Compound, Symmetry, System, Theory, Remark, Result
orthorhombic TiSi2O6, #21, -1% (001) biaxial strain, PET-OMAD-S (machine-learned potential), -, E_strained − E_unstrained 1.010 meV per atom; mean biaxial stress (tension positive) -1.025 GPa
Ga6AlP3As4, R3m, +2% biaxial strain in the (0001) plane, GFN1-xTB (tight binding), -, E_strained − E_unstrained 7.323 meV per atom; mean biaxial stress (tension positive) 2.467 GPa
LaLuO3, P3m1, +2% biaxial strain in the (0001) plane, DFT-PBEsol, -, E_strained − E_unstrained 8.915 meV per atom; mean biaxial stress (tension positive) 5.028 GPa
monoclinic ZrHfN2, #12, +1.2% [100]/[010] shear strain, PET-OMat-S (machine-learned potential), -, E_strained − E_unstrained 0.650 meV per atom; τ 1.452 GPa
tetragonal tantalum arsenide, #109, +3% (110) biaxial strain, DFT-PBEsol, -, E_strained − E_unstrained 37.96 meV per atom; mean biaxial stress (tension positive) 11.22 GPa
Sr2HfSnO6, I4/m, -2% biaxial strain in the (001) plane, MACE-MPA-0 (machine-learned potential), -, E_strained − E_unstrained 9.902 meV per atom; mean biaxial stress (tension positive) -5.933 GPa
monoclinic Ni2PdRuGe4, #6, "(001) plane strained biaxially by -2.25%, remaining dimensions unchanged", PET-OMat-S (machine-learned potential), -, E_strained − E_unstrained 15.94 meV per atom; mean biaxial stress (tension positive) -8.119 GPa
monoclinic Hf6CN3, #6, +1.5% (100) biaxial strain, PET-OMAD-S (machine-learned potential), -, E_strained − E_unstrained 8.023 meV per atom; mean biaxial stress (tension positive) 6.009 GPa
Mg2ScGa3O8, Cm, +1.5% biaxial strain in the (001) plane, MACE-MPA-0+D3(BJ) (machine-learned potential), -, E_strained − E_unstrained 3.113 meV per atom; mean biaxial stress (tension positive) 2.944 GPa
Al3P2As, P3m1, -1% uniaxial strain along [0001], DFT-PBE, -, "E_strained − E_unstrained 0.974 meV per atom; σ (uniaxial, tension positive) -1.446 GPa"
orthorhombic MoNb, #65, "(001) plane strained biaxially by -3%, remaining dimensions unchanged", MACE-MPA-0 (machine-learned potential), -, E_strained − E_unstrained 58.29 meV per atom; mean biaxial stress (tension positive) -20.59 GPa
Nb2Mo3, C2/m, -1% uniaxial strain along [100], MACE-MPA-0 (machine-learned potential), -, "E_strained − E_unstrained 0.829 meV per atom; σ (uniaxial, tension positive) -1.639 GPa"
Al13Os4, C2/m, "+1.5% uniaxial strain along [100], other dimensions held", PET-OMat-S (machine-learned potential), -, "E_strained − E_unstrained 2.589 meV per atom; σ (uniaxial, tension positive) 3.461 GPa"
trigonal Sn5SiGe6, #157, -1% (0001) biaxial strain, GFN1-xTB (tight binding), -, E_strained − E_unstrained 1.874 meV per atom; mean biaxial stress (tension positive) -1.089 GPa
orthorhombic MoWTi2Si4, #25, -3% (001) biaxial strain, MACE-MPA-0 (machine-learned potential), doubtful: it relaxed to a cell whose proportions differ from the given one's by over 8%, E_strained − E_unstrained 13.33 meV per atom; mean biaxial stress (tension positive) -0.667 GPa
CdZnSe2, P63mc, +1.5% biaxial strain in the (0001) plane, Stillinger-Weber (force field), -, E_strained − E_unstrained 4.510 meV per atom; mean biaxial stress (tension positive) 1.892 GPa